HSE06 on r2SCAN geometries predicts that GaSb (F-43m) with Ge on 6.25% of the Ga sites (1.1×10²¹ cm⁻³) (periodic array of neutral dopants, at the undoped r2SCAN+rVV10 lattice, no spin-orbit coupling) (remark: not checked against measurements) has an electron–dopant scattering potential (rms matrix element × cell volume) for states 1.03 Å⁻¹ apart and 0.17 eV from the band edge of 110 eV Å³.
LAK on r2SCAN geometries gives bulk BP (F-43m) in which Sn substitutes for 3.12% of the B (N_Sn = 1.3×10²¹ cm⁻³) (neutral dopants in a periodic supercell, undoped r2SCAN lattice parameters, without SOC) (remark: not checked against measurements) an electron–dopant scattering potential (rms matrix element × cell volume) for states 0.69 Å⁻¹ apart and 0.04 eV from the band edge of 2 eV Å³.
LAK on r2SCAN geometries predicts that hydrogen-doped α-Ga₂O₃, R-3c, with H substituting for 1.04% of the O atoms (6.5×10²⁰ /cm³) (neutral dopants in a periodic supercell, undoped r2SCAN lattice parameters, without SOC) (remark: not checked against measurements) has an electron–dopant scattering potential (rms matrix element × cell volume) for states 0.59 Å⁻¹ apart and 1.04 eV from the band edge of 200 eV Å³.
LAK on r2SCAN geometries predicts that heavily doped InSb (F-43m) with 3.12% substitution of Sb by As ([As] = 4.5×10²⁰ cm⁻³) (neutral dopant repeated periodically, cell clamped at the dopant-free r2SCAN+rVV10 lattice, SO coupling ignored) (remark: not checked against measurements) has an electron–dopant scattering potential (rms matrix element × cell volume) for states 0.83 Å⁻¹ apart and 0.74 eV from the band edge of 120 eV Å³.
TASK on r2SCAN geometries predicts that Zn₂SnO₄ (P₄₁₂₂) with 12.5% of the Sn sites occupied by Zr (1.5×10²¹ cm⁻³) (neutral dopants in a periodic supercell, undoped r2SCAN lattice parameters, without SOC) (remark: not checked against measurements) has an electron–dopant scattering potential (rms matrix element × cell volume) for states 0.81 Å⁻¹ apart and 1.69 eV from the band edge of 54 eV Å³.
r2SCAN predicts that MgZnO₂ in space group Pmc2₁ doped to 1.3×10²¹ cm⁻³ with Hf on the Mg sublattice (6.25% of sites) (neutral dopants arranged periodically in an ordered alloy, fixed undoped r2SCAN cell, without spin-orbit interaction) (remark: not checked against measurements) has an electron–dopant scattering potential (rms matrix element × cell volume) for states 0.74 Å⁻¹ apart and 1.26 eV from the band edge of 57 eV Å³.
HSE06 on r2SCAN geometries gives bulk ZnTe (F-43m) in which Br substitutes for 6.25% of the Te (N_Br = 1.1×10²¹ cm⁻³) (neutral dopant repeated periodically, cell clamped at the dopant-free r2SCAN+rVV10 lattice, SO coupling ignored) (remark: not checked against measurements) an electron–dopant scattering potential (rms matrix element × cell volume) for states 1.03 Å⁻¹ apart and 0.39 eV from the band edge of 97 eV Å³.
HSE06 on r2SCAN geometries predicts that heavily doped InP (F-43m) with 3.12% substitution of P by Cl ([Cl] = 6.1×10²⁰ cm⁻³) (periodic array of neutral dopants, at the undoped r2SCAN+rVV10 lattice, site symmetry m, no spin-orbit coupling) (remark: not checked against measurements; the host is distorted throughout the cell) has an electron–dopant scattering potential (rms matrix element × cell volume) for states 0.93 Å⁻¹ apart and 0.90 eV from the band edge of 82 eV Å³.
LAK on r2SCAN geometries gives InGaZnO₄ (space group R3m) with 4% Ta substitution on the In sublattice (4.9×10²⁰ cm⁻³) (Ga and Zn on separate crystal planes, periodically arranged neutral dopants, cell fixed to the undoped r2SCAN one, spin-orbit interaction omitted) (remark: not checked against measurements) an electron–dopant scattering potential (rms matrix element × cell volume) for states 0.50 Å⁻¹ apart and 0.80 eV from the band edge of 30 eV Å³.